DFT results

## HI(ads) → H(ads) + I(ads) on Rh(111) with 6.0 I atoms per nm² preadsorbed, A = 1.01 nm²
harmonic transition-state theory on rev-vdW-DF2 results
remark: this method missed its lab check on clean surfaces' barriers; the saddle is mainly another motion than the bond's breaking
log10 of the forward rate constant in s⁻¹ (200 °C): 11.4
log10 of the forward rate constant in s⁻¹ (300 °C): 11.8
log10 of the forward rate constant in s⁻¹ (400 °C): 12.0
log10 of the backward rate constant in s⁻¹ (300 °C, per site at unit coverages): 4.1

## SiO(ads) → O(ads) + Si(ads) on Mo(110) with 16.9 Si atoms per nm² preadsorbed, A = 1.12 nm²
harmonic transition-state theory on r²SCAN+rVV10//rev-vdW-DF2 results
remark: the same calculation in rev-vdW-DF2 missed its lab check on clean surfaces' barriers; the barrier may be too high, as the path starts above the reactants' lowest state
log10 of the forward rate constant in s⁻¹ (200 °C): 5.4
log10 of the forward rate constant in s⁻¹ (300 °C): 6.7
log10 of the forward rate constant in s⁻¹ (400 °C): 7.6
log10 of the reaction probability per collision from the gas (300 °C): 0.0

## splitting of surface-bound CH₃CH(CH₃)OH into surface-bound CH₃C(CH₃)OH and H on the ruthenium (0001) surface already carrying 1.9 ethylcyclopentadienyl ligands per square nanometer, A = 1.59 nm²
harmonic transition-state theory on r²SCAN+rVV10//rev-vdW-DF2 results
remark: the same calculation in rev-vdW-DF2 missed its lab check on clean surfaces' barriers; may be too fast, as any rise to the separated fragments isn't counted
log10 of the forward rate constant in s⁻¹ (200 °C): 2.5
log10 of the forward rate constant in s⁻¹ (300 °C): 4.2
log10 of the forward rate constant in s⁻¹ (400 °C): 5.4